Q: What does PET-MAD-S 1.6 (machine-learned potential) give for a neutral missing Nb atom (v_Nb) in NbMo₇ intermetallic [R3̄m, rhombohedral] (supercell size: 32 atoms, chemical potential limit: Mo-rich)?
A: The E_f is 2.78 eV.

Task: estimate the PET-OMAD-S (machine-learned potential) result for TaNb3S8 [Immm].
Answer: maximum zone-centre phonon frequency ω_max of the modelled cell 438.5 cm⁻¹

Task: estimate the optB88-vdW result for Sb substituting for Si in TiSiC2 [P63mc] (1 in 8) (remark: doubtful: it includes the strain energy of another functional's geometry).
Answer: substitution energy E_sub 3.34 eV

Q: What does r²SCAN+D3(BJ) give for TiHfTaSe6 [Cm]?
A: The formation energy is -1.24 eV atom⁻¹.

Q: What does SCAN+rVV10 give for the (100) surface of NaMn3O6 [C2/m] (9.4 Å film) (remark: doubtful)?
A: The work function is 5.59 eV.

Task: estimate the r²SCAN result for a neutral Sb-on-Pt antisite (Sb_Pt) in ytterbium platinum antimonide (YbPtSb) [F4̄3m, cubic] (24-site supercell).
Answer: mean radial shift ⟨Δr⟩ of the defect's first neighbours (negative if inward) 0.185 angstrom and greatest distance moved by any host atom 0.239 angstrom

Q: What does WC give for the (010) surface of ScBiSe3 [P21/m] (7.9 Å film)?
A: The E_vac − E_VBM is 5.58 eV.

Task: estimate the rev-vdW-DF2 result for a neutral missing Sn atom (v_Sn) (site 4 of 4) in Sn₄S₇Te [Pm, monoclinic] (24-site supercell).
Answer: electronic density of states near the Fermi level (within about 0.4 eV) 0.110 states/eV per atom

Task: estimate the SG4 result for a neutral Mo-on-Nb antisite in NbMo5 [C2/m] (36-atom cell).
Answer: electronic density of states near the Fermi level (within about 0.4 eV) 0.580 states/eV per atom

Task: estimate the r²SCAN+D3(BJ) result for a neutral missing Ge atom (v_Ge) (site 3 of 7) in Ge₇Si₃C₄ [Cm, monoclinic] (42-atom simulation cell, with respect to the elemental phases).
Answer: E_f 2.40 eV

Q: What does OFR2 give for SnC₅Si₂ [I4̄, tetragonal]?
A: The formation energy is 0.45 eV atom⁻¹.

Q: What does PET-OMat-S (machine-learned potential) give for Ti₅Ru₆Al intermetallic [Immm, orthorhombic] (remark: without LO-TO splitting)?
A: The highest Γ-point phonon frequency is 327 cm⁻¹.

Q: What does r²SCAN+D3(BJ) give for Ti incorporated on the Hf sublattice (Ti_Hf) (site 1 of 3) in Hf₅C₄N [C2/m, monoclinic] (site fraction 1/15)?
A: The electronic density of states near the Fermi level (within about 0.4 eV) is 0.150 states/eV per atom.

Q: What does PBEsol give for Pt substituting for Pd (4-fold site) in Pd2Si [P31m] (1 in 18)?
A: The electronic density of states near the Fermi level (within about 0.4 eV) is 0.223 states/eV per atom.

Q: What does LDA give for SiGeC4N8 [P-43m] (remark: doubtful: it includes the strain energy of another functional's geometry)?
A: The formation energy is -0.11 eV atom⁻¹.

Task: estimate the LDA result for a (100)-oriented film of BaAu₂InSn intermetallic (thickness ≈ 9 Å, Pd substituted for the outermost Au) (remark: doubtful).
Answer: electronic density of states near the Fermi level (within about 0.2 eV) 0.724 states/eV per atom

Task: estimate the r²SCAN result for neutral H in an interstitial position (Hᵢ) in Mn₂Zn₅Ga intermetallic [Pbam, orthorhombic] (32-site supercell).
Answer: greatest distance moved by any host atom 0.135 angstrom

Task: estimate the LDA result for a neutral Te vacancy in HgTeSe2 [C2/m] (36-atom cell, from the pure elements) (remark: doubtful: it includes the strain energy of another functional's geometry).
Answer: E_f 1.16 eV

Q: What does PBEsol give for the (100) surface of copper iron antimonide (CuFeSb) [P4/nmm, tetragonal] (t_film = 9.6 Å)?
A: The work function is 4.57 eV.

Q: What does SOGGA give for the (10-10) surface of Ti2Rh3Cu [P-3m1] (3.7 Å film)?
A: The work function is 4.27 eV.

Q: What does optPBE-vdW give for VCrCl4I2 [C2/m] (remark: not the ground state)?
A: The maximum spin magnetic moment on a single atom is 2.863 μ_B.

Q: What does HSE06 give for scandium bismuth selenide (Sc₅Bi₄Se) [I4/mmm, tetragonal] (remark: doubtful: it includes the strain energy of another functional's geometry)?
A: The formation energy is -1.02 eV atom⁻¹.

Task: estimate the LDA result for Rh incorporated on the Mg sublattice (Rh_Mg) in magnesium oxide (MgO) [Fm3̄m, cubic] (site fraction 1/27).
Answer: total magnetic moment per cell 1 μ_B and maximum spin magnetic moment on a single atom 0.724 μ_B

Task: estimate the PET-MAD-S 1.6 (machine-learned potential) result for the (110) surface of Ti2MoCu [P4/mmm] (4.5 Å film).
Answer: specific surface energy 2.30 J/m^2

Q: What does GAM give for the (11-20) surface of Hf3TiBi2P2 [P3m1] (7.5 Å film) (remark: doubtful: it includes the strain energy of another functional's geometry)?
A: The specific surface energy is 1.24 J/m^2.

Q: What does r²SCAN give for GaAlNAs [Pmn2₁, orthorhombic]?
A: The lattice parameter along the a axis is 3.518 angstrom, the unit-cell parameter b is 7.297 angstrom and the c is 4.863 angstrom.

Task: estimate the r²SCAN+D3(BJ) result for a sheet of MoSSe [R3m] (2 layers).
Answer: theoretical smallest direct gap 1.616 eV

Q: What does MACE-MPA-0 (machine-learned potential) give for Bi incorporated on the Si sublattice (Bi_Si) (next to 4 Hf, 4 Nb and 1 Zr) in hafnium zirconium niobium silicide (HfZrNb₂Si₂) [I4mm, tetragonal] (site fraction 1/10)?
A: The substitution energy E_sub is 2.08 eV.

Task: estimate the PBEsol result for a neutral Pd-on-Pt antisite (Pd_Pt) in Sc₂PtPd intermetallic [Fm3̄m, cubic] (32-atom simulation cell, with respect to the elemental phases).
Answer: E_f 0.71 eV

Q: What does r²SCAN-L give for Ca3Nb3Ir6Al2Zn [F222]?
A: The electronic density of states near the Fermi level (within about 0.4 eV) is 0.676 states/eV per atom.

Task: estimate the r²SCAN+rVV10 result for barium nickel phosphide (BaNi₃P₂) [C2/m, monoclinic].
Answer: electronic density of states near the Fermi level (within about 0.4 eV) 0.637 states/eV per atom

Task: estimate the r²SCAN result for the (010) surface of lead mercury sulfide (Pb₂HgS₃) [C2/m, monoclinic] (t_film = 14.8 Å).
Answer: specific surface energy 0.22 J/m^2